Simulation summary

| Compound | Space group | System | Functional | Remark | Result |
|---|---|---|---|---|---|
| C | Fd-3m, no. 227 | Cl at a substitutional site, S = 1/2 center, net charge +2, symmetry ~C3v | hybrid DFT (HSE06) | - | net spin on all the C atoms 0.82 electrons; net spin on all the Cl atoms 0.18 electrons |
| 4H-SiC | - | P–vacancy defect pair (P_Si–Vac_C), 4H polytype, charge +2, spin 1/2, on the quasi-cubic site of C and the quasi-cubic site of Si, about C3v symmetry | r2SCAN on HSE06 geometries | - | net spin on all the C atoms 0.30 electrons; net spin on all the P atoms 0.35 electrons; net spin on all the Si atoms 0.35 electrons |
| α-quartz SiO2 | - | C-on-Si substitution, defect charge -1, electron spin 1/2, point symmetry ~C1 | r2SCAN on HSE06 geometries | this charge is never the stable one | net spin on all the C atoms 0.67 electrons; net spin on all the O atoms 0.29 electrons; net spin on all the Si atoms 0.03 electrons |
| Si-I | - | C–vacancy defect pair (C_Si–Vac_Si), spin-1/2 center with charge -1, near-Cs symmetry | hybrid DFT (HSE06) | - | net spin on all the C atoms 0.02 electrons; net spin on all the Si atoms 0.98 electrons |